Simulation summary

formula & symmetry & system & theory & result & experiment \\
\hline
Al$_{3}$AsSe$_{2}$S & Amm2, No. 38 & - & an independent-particle absorption spectrum (r2SCAN+rVV10, shifted to HSE06's gap) & birefringence at 589 nm 0.015; refractive index at 589 nm 2.53; calculated height of the onset of absorption above the band gap 0.71 eV & - \\
SiClF$_{2}$ & P-1, No. 2 & - & an independent-particle absorption spectrum (r2SCAN+rVV10, shifted to HSE06's gap) & birefringence at 589 nm 0.243; refractive index at 589 nm 1.71; calculated height of the onset of absorption above the band gap 0.20 eV & - \\
Na$_{2}$PdTe$_{2}$ & Cmc2$_{1}$, No. 36 & gap: own, wavelength: 589, thickness: 500 & r2SCAN & birefringence at 589 nm 0.708 & - \\
TcOF$_{5}$ & Pna2$_{1}$, No. 33 & - & an independent-particle absorption spectrum (r2SCAN+rVV10, shifted to HSE06's gap) & birefringence at 589 nm 0.098; refractive index at 589 nm 2.05; calculated height of the onset of absorption above the band gap 0.03 eV & - \\
Cs$_{2}$SbF$_{7}$ & Fm-3m, No. 225 & gap: own, wavelength: 589, thickness: 500 & r2SCAN & birefringence at 589 nm 0.000 & - \\
Mg$_{3}$W$_{4}$Se$_{8}$Br$_{6}$ & P312, No. 149 & - & an independent-particle absorption spectrum (r2SCAN+rVV10, shifted to HSE06's gap) & birefringence at 589 nm 1.019; refractive index at 589 nm 3.17; calculated height of the onset of absorption above the band gap 0.00 eV & - \\
Cd$_{2}$WS$_{4}$Br$_{2}$ & Cm, No. 8 & - & an independent-particle absorption spectrum (r2SCAN+rVV10, shifted to HSE06's gap) & birefringence at 589 nm 0.081; refractive index at 589 nm 3.00; calculated height of the onset of absorption above the band gap 0.08 eV & - \\
mercury(II) orthoborate (Hg$_{3}$(BO$_{3}$)$_{2}$) & R-3c, No. 167 & - & an independent-particle absorption spectrum (r2SCAN, shifted to HSE06's gap) & birefringence at 589 nm 0.284; refractive index at 589 nm 1.99; calculated height of the onset of absorption above the band gap 0.26 eV & - \\
PtSc$_{6}$Br$_{10}$ & P-1, No. 2 & - & an independent-particle absorption spectrum (r2SCAN+rVV10, shifted to HSE06's gap) & birefringence at 589 nm 0.567; refractive index at 589 nm 2.43; calculated height of the onset of absorption above the band gap 0.14 eV & - \\
SrAl2Te4 & I422 & - & an independent-particle absorption spectrum (r2SCAN, shifted to HSE06's gap) & birefringence at 589 nm 0.248; refractive index at 589 nm 2.77; calculated height of the onset of absorption above the band gap 0.91 eV & - \\
SrTiCl$_{6}$ & P-1, No. 2 & - & an independent-particle absorption spectrum (r2SCAN+rVV10, shifted to HSE06's gap) & birefringence at 589 nm 0.067; refractive index at 589 nm 2.00; calculated height of the onset of absorption above the band gap 0.02 eV & - \\
BaGaGeH & P3m1, No. 156 & - & an independent-particle absorption spectrum (r2SCAN+rVV10, shifted to HSE06's gap) & birefringence at 589 nm 0.545; refractive index at 589 nm 4.25; calculated height of the onset of absorption above the band gap 0.04 eV & - \\
Sn$_{2}$BrF$_{3}$ & P2$_{1}$3, No. 198 & - & an independent-particle absorption spectrum (r2SCAN, shifted to HSE06's gap) & birefringence at 589 nm 0.000; refractive index at 589 nm 2.08; calculated height of the onset of absorption above the band gap 0.03 eV & - \\
Ba$_{2}$TaN$_{3}$ & C2/c, No. 15 & - & an independent-particle absorption spectrum (r2SCAN+rVV10, shifted to HSE06's gap) & birefringence at 589 nm 0.068; refractive index at 589 nm 2.51; calculated height of the onset of absorption above the band gap 0.07 eV & - \\
NaBa$_{2}$CuO$_{4}$ & I4/mmm, No. 139 & - & an independent-particle absorption spectrum (r2SCAN+rVV10, shifted to HSE06's gap) & birefringence at 589 nm 0.315; refractive index at 589 nm 2.13; calculated height of the onset of absorption above the band gap 0.54 eV & - \\
KBa2NbS4F2 & P-1 & - & an independent-particle absorption spectrum (r2SCAN+rVV10, shifted to HSE06's gap) & birefringence at 589 nm 0.106; refractive index at 589 nm 2.15; calculated height of the onset of absorption above the band gap 0.24 eV & - \\
Sn$_{2}$SbSF$_{5}$ & Pm, No. 6 & - & an independent-particle absorption spectrum (r2SCAN, shifted to HSE06's gap) & birefringence at 589 nm 0.337; refractive index at 589 nm 2.10; calculated height of the onset of absorption above the band gap 0.02 eV & - \\
lithium magnesium nitride (LiMgN) & R-3m, No. 166 & - & an independent-particle absorption spectrum (r2SCAN+rVV10, shifted to HSE06's gap) & birefringence at 589 nm 0.140; refractive index at 589 nm 2.21; calculated height of the onset of absorption above the band gap 0.14 eV & - \\
gallium monoxide (GaO) & Imm2, No. 44 & - & an independent-particle absorption spectrum (r2SCAN+rVV10, shifted to HSE06's gap) & birefringence at 589 nm 0.236; refractive index at 589 nm 2.05; calculated height of the onset of absorption above the band gap 0.05 eV & - \\
Cs$_{3}$BAs$_{2}$ & C2/c, No. 15 & - & an independent-particle absorption spectrum (r2SCAN+rVV10, shifted to HSE06's gap) & birefringence at 589 nm 1.018; refractive index at 589 nm 2.56; calculated height of the onset of absorption above the band gap 0.10 eV & - \\
germanium disulfide (GeS$_{2}$) & Pmc2$_{1}$, No. 26 & - & an independent-particle absorption spectrum (r2SCAN+rVV10, shifted to HSE06's gap) & birefringence at 589 nm 0.094; refractive index at 589 nm 2.50; calculated height of the onset of absorption above the band gap 0.32 eV & GeS2 (amorphous): refractive index = 2.1635 (at 532 nm) \\
KNbS$_{2}$ & P6$_{3}$/mmc, No. 194 & - & an independent-particle absorption spectrum (r2SCAN+rVV10, shifted to HSE06's gap) & birefringence at 589 nm 1.300; refractive index at 589 nm 4.30; calculated height of the onset of absorption above the band gap 0.29 eV & - \\
Ba$_{2}$HfTiO$_{6}$ & Fm-3m, No. 225 & - & an independent-particle absorption spectrum (r2SCAN, shifted to HSE06's gap) & birefringence at 589 nm 0.000; refractive index at 589 nm 2.20; calculated height of the onset of absorption above the band gap 0.15 eV & - \\
Na$_{4}$TiSe$_{4}$ & Pnma, No. 62 & - & an independent-particle absorption spectrum (r2SCAN+rVV10, shifted to HSE06's gap) & birefringence at 589 nm 0.054; refractive index at 589 nm 2.36; calculated height of the onset of absorption above the band gap 0.06 eV & - \\